bare Cu(111), Ru atom (bonded to 5 C, and to 2 Cu of the surface) of intact adsorbed tricarbonyl(1,3-cyclohexadiene)ruthenium, coverage 1.14 per nm² by r2SCAN ΔSCF on r2SCAN+rVV10 geometries (remark: not checked against measurements; partly dissociated, with a bond stretched by over 18%; at best metastable, as a reacted form is lower; less sure for a transition metal in a compound) → core-level Ru 3d5/2 binding-energy shift (relative to Ru bonded to 7 C in gaseous Ru(chd)(CO)3, after adding the adsorbate-free surface's work function) -2.23 eV, initial-state part of the Ru 3d5/2 shift (relative to Ru bonded to 7 C in gaseous Ru(chd)(CO)3, after adding the adsorbate-free surface's work function) 0.22 eV, final-state (screening) part of the Ru 3d5/2 shift (relative to Ru bonded to 7 C in gaseous Ru(chd)(CO)3, after adding the adsorbate-free surface's work function) -2.45 eV
bare Ir(111), Si atom (bonded to O and 3 C) of intact adsorbed SiMe3(OH), coverage 0.98 per nm² by PBEsol ΔSCF on r2SCAN+rVV10 geometries (remark: not checked against measurements) → core-level Si 2p3/2 binding-energy shift (relative to Si bonded to O and 3 C in gaseous SiMe3(OH), after adding the adsorbate-free surface's work function) -0.01 eV
aqueous Si-Si bond oxidation by H$_2$O$_2$ with added NH$_3$ in the Si(SiH$_3$)$_3$-SiH$_3$ cluster used to model silicon, 3 additional explicit water molecules, 1 M preassociated etchant, stepwise oxidation by ωB97M-V/C-PCM//B3LYP-D4 (remark: this method missed its lab check) → relative Gibbs energy of the pre-reactive complex (25 °C, separated reactants as zero) 36.1 kJ mol⁻¹, ΔG (separated reactants → intermediate, bond uncleaved, T = 25 °C) 59.2 kJ mol⁻¹, Gibbs free energy change from the free reactants to the second transition state (Si–O bond forms as the Si–Si and O–O bonds break) at 25 °C 81.6 kJ mol⁻¹, relative Gibbs energy of the post-reaction complex (25 °C, separated reactants as zero) -437.7 kJ mol⁻¹
cubic Sc$_2$O$_3$ [Ia$\bar{3}$], vacancy-mediated Ge diffusion on the Sc sublattice, path: the lowest for long-range travel, charge -2 by HSE06 (remark: not checked against measurements) → activation barrier for hopping 2.42 eV
β-Si3N4(0001) with 6.0 NH2 and 6.0 NH per nm², band of the scissor of NH2 bonded to Hf and Si (2 modes per cell) at the reacting site after the step N-H* + N-HfCl3* → (N)2HfCl2* + HCl (earlier: HfCl4 binds at N-H and loses Cl as HCl), 1.5 nm² cell by PBEsol (remark: not checked against measurements; another conformer than in r2SCAN+rVV10; the product may have lower forms; rough, from few k-points) → infrared intensity per cell, sum of the two in-plane polarizations 22 km/mol
interstitial Hf in a-SiN:H with 20 at.% H, in charge state +1, E$_F$ = (E$_{VBM}$ + E$_{CBM}$)/2, averaged over the most favourable site per cell by HSE06 on r2SCAN geometries (remark: not checked against measurements; the glass is a bond-switching model; the glass settled further in some cells) → solution energy relative to an isolated Hf atom -5.30 eV
the fourth transition state in the aqueous oxidation of the Si-Si bond of SiF3-SiH3 (a cluster model of silicon) by HO2⁻, 3 further explicit waters, etchant at 1 mol/L, multistep oxidation; at this point: Si-O forms, Si-Si breaks, O-O breaks and H transfer by ωB97M-V/SMD//B3LYP-D4 → Si(central)–Si(leaving) Wiberg index 0.63, IAO charge on the central Si atom 1.77 e, partial charge on the leaving silicon from intrinsic atomic orbital analysis 0.30 e
MgZnO$_2$ (Pmc21) with 12.5% of the Zn sites occupied by Al (2.6×10²¹ cm⁻³), ordered alloy, periodic dopants in charge state q = 0, undoped lattice parameters from r2SCAN, w/o SOC by HSE06 on r2SCAN geometries (remark: this method missed its lab check) → rigid-band blue shift of the absorption edge of the undoped host at the same electron density 1.617 eV, optical effective mass of the undoped host in the rigid-band approximation at the same electron concentration 0.575 m0, unscreened plasmon energy of the undoped host at matched electron density in the rigid-band approximation (RBA) 2.52 eV
NbB2 [P6/mmm], Al migration by the vacancy mechanism, on Nb's site, paired with a vacancy of Nb by PBEsol on r2SCAN geometries (remark: the same calculation in r2SCAN missed its lab check) → Q at fixed vacancy concentration 5.46 eV
theta-Al$_2$O$_3$, pair made of a Hf-for-Al substitution and a Ga-for-Al substitution, ground-state configuration in each charge state by r2SCAN (remark: not checked against measurements) → relaxation volume at charge +1, Fermi level at the top of the valence band 13.1 Å^3, ΔV$_{rel}$ (q = +1, E$_F$ = E$_C$) 20.2 Å^3, ∂E^f/∂ε$_{biax}$, (001) plane, tensile ε > 0, q = +1, E$_F$ = VBM -262 meV/%, strain sensitivity of the charged-state formation energy at the VBM, q = +1, uniaxial tensile stress along [100], signed per unit tensile strain -59 meV/%
surface step Pt(CH$_2$CHCH$_2$)* + O* → Pt* + CH$_2$CH(CH$_2$)O* on the Pt(111) surface by rev-vdW-DF2 (remark: this method puts whole depositions too far uphill) → energy of reaction with all species adsorbed separately 0.63 eV
O vacancy with 2 N in place of 2 O beside it near the interface of Al2O3 on Al0.25Ga0.75N(0001), 0.8 Å deep in a-Al$_2$O$_3$ on Ga-face Al$_{0.25}$Ga$_{0.75}$N (0001), interface 1 by r2SCAN (remark: one site in one model; a metastable level in HSE06; the glass itself may hold the carrier; the same calculation in HSE06 missed its lab check) → thermodynamic charge transition level ε(+3/+2) referenced to the Al$_{0.25}$Ga$_{0.75}$N valence band maximum 0.24 eV